At the PET-OMat-S (machine-learned potential) level, NiInSn (F-43m) shows an isotropic aggregate V_P of 3.936 km s⁻¹, a transverse sound velocity v_t of the polycrystalline aggregate of 2.077 km s⁻¹ and an elastic Debye temperature θ_D of 254.0 K. At the BLYP level, SnGe3SSe3 (I4mm, #107) shows an electron effective mass of 3.20 m0. According to HSE06, Cs2CeBr6 (P-3m1, #164) (with the lattice vectors of Cs2CeCl6) has a calculated minimum direct band gap of 2.761 eV, a polycrystalline shear modulus in the Voigt-Reuss-Hill approximation of 9.17 GPa, a VRH-averaged elastic modulus E of 24.34 GPa, a c11 of 38.68 GPa, a c12 of 17.10 GPa and a c13 of 15.40 GPa. According to rSCAN, zinc-blende Si0.5Ge0.5 (uniaxial strain ∥ [001]: +1%) has a cell volume per atom of 21.5 Å³/atom. At the PET-OMAD-S (machine-learned potential) level, ScPTe (P4/nmm, #129) shows a c11 of 85.30 GPa, a c12 of 90.33 GPa, a c13 of 11.99 GPa, a c33 of 39.88 GPa and a c44 of 12.83 GPa. According to SevenNet-0 (machine-learned potential), Hf2Se3 (C2/m, #12) has a compression modulus of 63 GPa. According to HSE06, Ta4MoRuC2N4 (Cm, #8) ((001) plane strained biaxially by +1.5%, remaining dimensions unchanged) has an average DOS within approximately ±0.4 eV of the Fermi level of 0.254 states/eV per atom. At the PBEsol0 level, BaSrSnS4 (P21/m, #11) shows a calculated band gap of 4.02 eV. According to HSE06, ScAgCu2F8 (I-4, #82) has a magnetic moment per atom of 0.17 μ_B/atom. According to HSE06, C16Co3CrNO14 (P21/m, #11) has a calculated minimum direct band gap of 2.847 eV. At the rev-vdW-DF2 level, Se (C2221, #20) shows a mass per unit volume of 4.623 g/cm3, an average distance from each atom to its closest neighbor of 2.306 Å, a cell parameter a of 5.395 Å, a b of 8.903 Å, a lattice parameter c of 4.725 Å and a Se-site bond distance averaged over the first neighbor shell of 2.306 Å. In experiments on Se (phase not stated), the density is 4.79 g/cm³ (one of several solid forms). At the r²SCAN level, CoPd2PtGe8 (C2, #5) shows an average DOS within approximately ±0.4 eV of the Fermi level of 0.318 states/eV per atom. At the MACE-MPA-0 (machine-learned potential) level, Zr5Sb (Cmmm, #65) (remark: doubtful: it relaxed to a cell whose proportions differ from the given one's by over 8%) shows a minimum optical phonon frequency ω_min at the Γ point (imaginary modes negative) of 48.54 cm^-1. At the r2SCAN+D3(BJ) level, Zr2TaS5Te (Cm, #8) ((001)-plane biaxial strain: -0.5%) shows a cell parameter a of 18.67 Å, a b of 3.570 Å, a lattice parameter c of 6.233 Å, a mass per unit volume of 5.207 g/cm3, an average distance from each atom to its closest neighbor of 2.538 Å and a shortest Te–X distance (X in the first shell) of 2.885 Å. According to vdW-DF2, NaCdI3 (R-3, #148) ((0001) plane strained biaxially by +2%, remaining dimensions unchanged) has a direction-averaged hole mass m_h (harmonic mean) of 1.699 m0, a strain-induced change in total energy of 3.353 meV per atom and an average in-plane stress (tensile positive) of 0.748 GPa. According to SevenNet-0 (machine-learned potential), Sr2Pd4ZnGe3 (P-4m2, #115) (with the lattice vectors of Sr2Pd4ZnSi3) has a c44 of 21.18 GPa, a Poisson's ratio (Hill) of 0.433, an isotropic aggregate V_P of 4.079 km s⁻¹, a transverse sound velocity v_t of the polycrystalline aggregate of 1.403 km s⁻¹ and an elastic Debye temperature θ_D of 177.7 K.